When LaNi8Si3 in C2/c is calculated with DFT (r2SCAN), the volume is 12.4 Å³ per atom.
We ran hybrid DFT (HSE06) on Kurrol's salt (sodium metaphosphate) in P2_1/c and found that its calculated least direct gap is 7.33 eV and its calculated band gap with spin-orbit coupling is 7.28 eV.